Calculated properties

According to rev-vdW-DF2//r²SCAN+rVV10, the reaction Ru(EtCp)(NC4H4) → Ru(EtCp)* + NC4H4* (Ru(EtCp)(NC4H4) = (ethylcyclopentadienyl)(pyrrolyl)ruthenium) at a full inhibitor layer of acetylacetone (enol) (bound by Hacac → C5H7O2* + ½ H2; 2.5 per nm²), less one molecule per cell, on clean ruthenium (0001) surface (lateral cell area: 1.57 nm²) (remark: not checked against measurements; the inhibitors move aside, over an unknown barrier) has an apparent activation energy relative to the separated reactants of -0.78 eV, an ETS − EIS, with the adsorbed state as initial state (IS) of 0.36 eV, a change in transition-state energy on inhibition, inhibited minus uninhibited, most favourable site on each surface of 2.38 eV and a reaction energy to the adsorbed products, relative to the separated reactants of -1.28 eV.
At the optB88-vdW//r²SCAN+rVV10 level, the reaction CHO2* + H2O → HCOOH + OH* at a full inhibitor layer of HCOOH (bound by HCOOH → CHO2* + ½ H2; 6.7 per nm²) on bare Cu(111) (1.48 nm² cell) (remark: r2SCAN+rVV10 missed its lab check on layers' densities and losses) shows an apparent activation energy relative to the separated reactants of -0.21 eV, a reaction energy to the adsorbed products, relative to the separated reactants of -0.23 eV, an overall reaction energy, separated reactants to separated products of 0.21 eV and a desorption energy of the gaseous by-product of 0.44 eV.
At the HSE06-D3(BJ)//r²SCAN+rVV10 level, the reaction [C5H7O2]* + HfCl4 → Cl* + [C5H7O2]HfCl3* at a full inhibitor layer of acetylacetone (enol) (bound by Hacac + OH* → C5H7O2* + H2O; 3.1 per nm²), less one molecule per cell, on amorphous Ta₂O₅ with 4.7×10¹⁴ OH/cm² (lateral cell area: 1.27 nm²) (remark: not checked against measurements; a higher saddle may lie on the way; from a constrained structure, not a true saddle; one patch of a glass that a learned potential made; the slab has a lower form) shows an apparent activation energy relative to the separated reactants of -1.05 eV and an ETS − EIS, with the adsorbed state as initial state (IS) of 1.68 eV.
At the r²SCAN+rVV10 level, the reaction Hf(NEtMe)4 → Hf(NEtMe)3* + NEtMe* (Hf(NEtMe)4 = tetrakis(ethylmethylamido)hafnium) at a full inhibitor layer of pyridine (bound by pyridine → C5H4N* + ½ H2; 4.7 per nm²), less one molecule per cell, on clean tungsten (110) surface (lateral cell area: 1.48 nm²) (remark: not checked against measurements; from a constrained structure, not a true saddle) shows an apparent activation energy relative to the separated reactants of 2.34 eV, an ETS − EIS, with the adsorbed state as initial state (IS) of 3.48 eV and a change in transition-state energy on inhibition, inhibited minus uninhibited, most favourable site on each surface of 5.61 eV.